DFT results

At the HISS level, tetragonal RhPdAs (space group No. 129) shows a density of electronic states g(E) within roughly 0.2 eV on either side of the Fermi level of 0.113 states/eV per atom, a Hill-averaged shear modulus GH of 59.52 GPa, a VRH Young's modulus of 160.5 GPa, a single-crystal elastic constant C11 of 239.8 GPa, a single-crystal elastic constant C12 of 133.6 GPa and a single-crystal elastic constant C13 of 130.1 GPa.
According to LDA, tetragonal Ni₂AgGa (space group No. 139) has a density of electronic states g(E) within roughly 0.2 eV on either side of the Fermi level of 0.386 states/eV per atom and an avg. Fermi velocity vF of 6.407 10⁵ m/s.
At the HSE06 level, beta-MoB₂ (space group No. 166) (at p = 10 GPa) shows a density of electronic states g(E) within roughly 0.2 eV on either side of the Fermi level of 0.247 states/eV per atom.
At the PBEsol level, Mg4IrPtSi2 (space group P-6m2) shows a density of electronic states g(E) within roughly 0.2 eV on either side of the Fermi level of 0.164 states/eV per atom, a Hill-averaged shear modulus GH of 71.86 GPa, a VRH Young's modulus of 177.6 GPa, a single-crystal elastic constant C11 of 256.2 GPa, a single-crystal elastic constant C12 of 113.3 GPa and a single-crystal elastic constant C13 of 39.69 GPa.
According to r2SCAN-L, Ru2Cu (space group I4/mmm) has a density of electronic states g(E) within roughly 0.2 eV on either side of the Fermi level of 0.759 states/eV per atom and an avg. Fermi velocity vF of 4.938 10⁵ m/s.
According to PBEsol, Si2CGe (space group P-4m2) (-1.5% uniaxial strain along [100]) has a density of electronic states g(E) within roughly 0.2 eV on either side of the Fermi level of 0.148 states/eV per atom, a strain-induced change in total energy of 0.990 meV/atom and a stress along the uniaxial loading direction (positive for tension) of -1.261 GPa.
At the r2SCAN+rVV10 level, monoclinic V₅Ni (space group No. 10) (biaxially strained by +1.5% in the (001) plane, cell otherwise fixed) shows a density of electronic states g(E) within roughly 0.2 eV on either side of the Fermi level of 1.221 states/eV per atom, a strain-induced change in total energy of 7.939 meV/atom and a ⟨σ∥⟩ (tension positive) of 6.266 GPa.
According to PBEsol, Zr2Ti3VO2 (space group Imm2) (-1.2% uniaxial strain along [010]) has a density of electronic states g(E) within roughly 0.2 eV on either side of the Fermi level of 0.651 states/eV per atom, a strain-induced change in total energy of 1.562 meV/atom and a stress along the uniaxial loading direction (positive for tension) of -2.928 GPa.
According to r2SCAN, tetragonal SrMgCu (space group No. 129) has a density of electronic states g(E) within roughly 0.2 eV on either side of the Fermi level of 0.637 states/eV per atom, an intraband plasma frequency ωp (isotropic average) of 4.893 eV, an intraband plasma energy for polarisation parallel to the basal plane of 5.498 eV, a c-axis Drude plasma frequency of 3.370 eV, a bulk resistivity × MFP, directional mean of 13.80 10⁻¹⁶ Ω m² and a ρ0λ within the basal plane of 11.27 10⁻¹⁶ Ω m².
According to r2SCAN, tetragonal Sc₂Al₃ (space group No. 83) has a density of electronic states g(E) within roughly 0.2 eV on either side of the Fermi level of 0.566 states/eV per atom.
According to r2SCAN, Eu2Ag2Al (space group Immm) has a density of electronic states g(E) within roughly 0.2 eV on either side of the Fermi level of 0.885 states/eV per atom, a spin polarisation in the vicinity of the Fermi level of 38.02 %, a Hill-averaged shear modulus GH of 21.22 GPa, a VRH Young's modulus of 55.68 GPa, a largest single-site spin moment (m_max) of 6.931 Bohr magnetons and a polycrystalline Poisson's ratio ν (Hill average) of 0.312.
At the PBEsol level, orthorhombic TaAl₂ (space group No. 65) shows a density of electronic states g(E) within roughly 0.2 eV on either side of the Fermi level of 0.453 states/eV per atom.